{"compound": "Al–Cl bond scission in Al(Me-amd)Cl2* yielding Al(Me-amd)Cl* + Cl* on the Al/Ni termination of NiAl(110)", "system": "Me-amd: N,N'-dimethylacetamidinate", "method": "rev-vdW-DF2", "remark": "the saddle has no imaginary mode on a rigid slab; close to its periodic image, so may depend on the cell's size; DFT didn't follow the whole path", "d(Al–Cl) at the transition state for the bond being cleaved [angstrom]": 4.06, "net charge on the adsorbate at the saddle point (Bader partitioning) [e]": -0.36, "zero-point vibrational energy correction to the forward reaction barrier [eV]": -0.03}
{"compound": "a free-standing (101) film of 6 cation layers cut from tetragonal (P42/nmc) HfO2", "system": "indexed on a 3.6 × 3.6 × 5.2 Å cell, bare, doped with 1 Zr for Hf per 45 Å² cell, dopants in the middle layers", "method": "one-shot HSE06 on r2SCAN+rVV10 orbitals and geometries", "remark": "not checked against measurements; the doped film is only metastable", "solution energy (taking up monoclinic ZrO2 and giving off monoclinic HfO2) [eV per Zr]": -0.052}
{"compound": "bixbyite In2O3", "space_group": "Ia-3", "system": "Mg on In's site next to a vacancy of O, charge +2, spin 1/2, on the In site with 6 O at a mean 2.19 Å, about C1 symmetry, nucleus: In with 6 O at 2.11 to 2.27 Å, 2.27 Å from the atom with the most spin", "method": "PBEsol on HSE06 geometries", "quadrupolar coupling constant C_Q of ¹¹⁵In [MHz]": 147, "spin density integrated over the atom's Voronoi cell [electrons]": -0.004}
{"compound": "S vacancy in freestanding monolayer GaS", "method": "rev-vdW-DF2", "remark": "such values missed their lab check", "acceptor level (0/1-) above E_v [eV]": 2.10, "acceptor level (0/1-) below E_c [eV]": 0.33, "vacuum-referenced (0/-1) charge transition level [eV]": -4.35, "double acceptor level (1-/2-) above E_v [eV]": 2.82, "double acceptor level (1-/2-) below E_c [eV]": -0.39, "vacuum-referenced (-1/-2) charge transition level [eV]": -3.63}
{"compound": "antipolar orthorhombic (Pbca) ZrO2 doped with 6.25 cat.% Y, charge-compensated by oxygen vacancies on 1.56% of the O sites", "system": "epitaxially strained to the (001) plane of the polar phase at -2% biaxial strain, in its own lowest-energy orientation, single Zr30Y2O63 SQS", "method": "HSE06 on r2SCAN+rVV10 geometries", "remark": "not checked against measurements", "calculated E_gap (counting any defect levels) [eV]": 5.0}
{"compound": "amorphous-phase InGaZnO4", "system": "Zn atom (bonded to 4 O; 2.48 Å from the defect) at interstitial H (charge +1; as a hydroxyl; nearest metals Ga at 2.4 Å, Zn at 2.5 Å, In at 2.7 Å, Ga at 2.8 Å and In at 3.1 Å)", "method": "r2SCAN meta-GGA", "remark": "such values missed their lab check; a learned potential made the glass", "QCC C_Q for Zn-67 [MHz]": 18.8, "η (EFG)": 0.45}
{"compound": "indium phosphide (InP)", "system": "complex formed by the P vacancy and the In vacancy, charge +1, spin 1/2, about Cs symmetry, nucleus: In with 4 P at 2.56 Å, 4.8 Å from the atom with the most spin", "method": "PBEsol on HSE06 geometries", "remark": "the isotropic part lacks core polarization", "¹¹⁵In isotropic hyperfine constant [MHz]": -14.9, "anisotropic ¹¹⁵In hyperfine interaction constant b (A∥ = a + 2b) [MHz]": -0.35}
{"compound": "bimolecular gas-phase addition step NH3 + MoO2I2 → MoO(NH2)(OH)I2", "method": "transition-state theory with Eckart tunneling on ωB97M-V//ωB97X-D3(BJ)", "remark": "not checked against measurements; may be far slower at low pressure", "log10 of the per-collision reaction probability at 100 °C in the high-pressure limit": -18.4, "log10 of the per-collision reaction probability at 200 °C in the high-pressure limit": -15.5, "log10 of the per-collision reaction probability at 300 °C in the high-pressure limit": -13.6, "log10 of the per-collision reaction probability at 400 °C in the high-pressure limit": -12.2}
{"compound": "Ti(CH3CH(CH3)O)3(NH) adsorbed on N/Ti-terminated TiN(100)", "method": "rev-vdW-DF2", "r_max(C–O), adsorbate-internal bonds [angstrom]": 1.43, "Ti–N bond length in the adsorbate [angstrom]": 1.89}
{"compound": "Ge(111) with a monolayer of H in on-top sites (one per top-layer Ge)", "system": "recoil ejection of GeH from the surface, center-of-mass impulse on GeH along the outward normal, with its Ge atom 1.55 Å below the highest atom and 3 Ge-Ge bonds to the substrate, cell area 1.25 nm², T = 0 K", "method": "r2SCAN meta-GGA", "remark": "this method missed its lab check on differences between elements' cohesive energies", "unrelaxed removal energy of neutral GeH (all atoms fixed) [eV]": 5.63}
{"compound": "the gas-phase reaction La(iPr)3 → La(iPr)2 + iPr", "method": "PBE0-D3(BJ)", "remark": "not checked against measurements", "BDE at 298 K [kJ/mol]": 239.9, "ΔS of reaction at T = 298 K and p = 1 bar [J/(mol K)]": 191}
{"compound": "isolated system of one neutral niobium atom and one neutral cesium atom", "system": "lowest state found, positive when the dipole vector (− to +) points toward Cs", "method": "scalar-relativistic r2SCAN", "dipole moment at a separation of 1.4 Å [D]": 0.02, "dipole moment at a separation of 1.5 Å [D]": 0.07, "dipole moment at a separation of 1.6 Å [D]": 0.22, "dipole moment at a separation of 1.8 Å [D]": 0.83, "dipole moment at a separation of 2 Å [D]": 1.86, "dipole moment at a separation of 2.2 Å [D]": 5.84}
{"compound": "bare Ru(0001)", "system": "full inhibitor layer of butanethiol (bound by BuSH → C4H9S* + ½ H2), 1.57 nm² cell, 5.7 molecules per nm²", "method": "r2SCAN+rVV10", "diameter of the largest gap after removing the most weakly bound molecule [angstrom]": 2.3, "fractional coverage based on van der Waals radii": 0.99, "largest opening diameter [angstrom]": 0.2, "average elevation of the molecules' outermost atoms above the surface [angstrom]": 7.7}
{"compound": "clean (110) surface of tungsten", "system": "reaction Mo(cht)(CO)3 → C10H7MoO3* + H* (by C-H scission; Mo(cht)(CO)3 = tricarbonyl(cycloheptatriene)molybdenum) at a full inhibitor layer of trimethoxy(propyl)silane (bound by Si(nPr)(OMe)3 → SiC5H13O2* + CH2O* + ½ H2; 2.0 per nm²), supercell area of 1.48 nm²", "method": "optB88-vdW//r2SCAN+rVV10", "remark": "not checked against measurements; a product has no bond to the surface, and might desorb; the inhibitors move aside, over an unknown barrier", "reaction energy from the separated reactants to the adsorbed products [eV]": -0.61}
{"compound": "surface reaction MoNI(ads) + H(ads) → MoN(ads) + HI(ads) on Mo/N-terminated β-Mo2N(001)", "method": "rev-vdW-DF2", "remark": "this method puts whole depositions too far uphill", "ΔE_rxn (species adsorbed separately) [eV]": 2.46}
{"compound": "α-quartz silica", "system": "complex formed by H at an interstitial site and P at the Si position, charge +1, spin 1/2, about C1 symmetry, nucleus: O with 2 Si at 1.62 Å, 3.22 Å from the atom with the most spin", "method": "r2SCAN on HSE06 geometries", "remark": "this charge is never the stable one; in a test radical the isotropic part was over 25% off the all-electron value", "¹⁷O hyperfine coupling (A_xx + A_yy + A_zz)/3 [MHz]": -9.78, "b(¹⁷O) in A∥ = a + 2b [MHz]": -2.08}